Calculated properties

2×1-reconstructed Si(001), otherwise H-terminated, reaction SiH2CH3* + H* → SiH2* + CH4(g) (elimination from an adsorbed fragment; the group's CH3 leaves with the other site's H) at neighbouring atoms of two dimers in one row (Si-SiH2CH3 and Si-H), 2.36 nm² slab cell / transition-state theory on HSE06-D3(BJ)//r²SCAN+rVV10 (remark: not checked against measurements) / log10 of the rate constant of crossing the barrier in s⁻¹ (400 °C): -8.3 / log10 of the rate constant of crossing the barrier in s⁻¹ (600 °C): -3.5 / log10 of the rate constant of crossing the barrier in s⁻¹ (800 °C): -0.4 / log10 of the rate constant of crossing the barrier in s⁻¹ (1000 °C): 1.6
hydroxylated α-cristobalite SiO2(101) with 4.9 single silanols per nm², reaction O-MoOCl3* + H2O → O-MoOCl2(OH)* + HCl (co-reactant's ligand exchange; following O-H* + MoOCl4 → O-MoOCl3* + HCl; the grafted Mo is bonded to one O of the surface), 1.63 nm² slab cell / transition-state theory on HSE06-D3(BJ)//r²SCAN+rVV10 (remark: r2SCAN+rVV10 missed its lab check on barriers; the products lie above the transition state) / log10 of the rate constant of crossing the barrier in s⁻¹ (from the adsorbed state, 300 °C): 7.7 / log10 of the rate constant of crossing the barrier in s⁻¹ (from the adsorbed state, 400 °C): 8.4
2×1-reconstructed clean Si(001), reaction AsH2C(CH3)3(g) → AsHC(CH3)3* + H* (dissociative adsorption; AsHC(CH3)3 goes to the Si atom and H to the Ge atom) at the two atoms of one dimer (bare Si and bare Ge), 2.36 nm² slab cell / transition-state theory on rev-vdW-DF2//r²SCAN+rVV10 (remark: r2SCAN+rVV10 missed its lab check on barriers) / log10 of the rate constant of crossing the barrier in s⁻¹ (from the adsorbed state, 400 °C): 8.0 / log10 of the rate constant of crossing the barrier in s⁻¹ (from the adsorbed state, 600 °C): 9.1 / log10 of the rate constant of crossing the barrier in s⁻¹ (from the adsorbed state, 800 °C): 9.8 / log10 of the rate constant of crossing the barrier in s⁻¹ (from the adsorbed state, 1000 °C): 10.3